Simulation summary

rev-vdW-DF2 predicts that CH₃OH* → CH₂OH* + H* on Mo(321) precovered with 7.2 Cl/nm² (lateral cell area: 1.11 nm²) has a r(C···H) of the scissile bond in the transition structure of 1.53 angstrom, an abs(ν_imag) at the TS, rigid slab of 935 1/cm, a Bader charge on the adsorbate in the transition state (net) of -0.23 e and a ZPE difference between transition state and initial state of -0.15 eV.